Simulation summary

We ran r2SCAN+rVV10 on COS adsorbed on α-cristobalite SiO2(101) with 4.9 single silanols per nm² (coverage 0.61 per nm², intact) and found that its E_def,surf is 0.03 eV, its distortion energy of the adsorbate, E_dist,ads is 0.00 eV, its interaction energy of the strained adsorbate and surface in the distortion/interaction analysis is -0.36 eV, its nonlocal dispersion component of E_ads is -0.16 eV, its adsorption-induced change in zero-point energy is 0.02 eV and its harmonic wavenumber of the highest-frequency adsorbate mode is 2080 1/cm.